First-principles data

Crystal & Method & E_rel (referenced to the quartz form) [kJ/mol per T] \\
\hline
SiO2 (ATO, 390 K, 4 bar) & PBE-D3(BJ) & 8.5 \\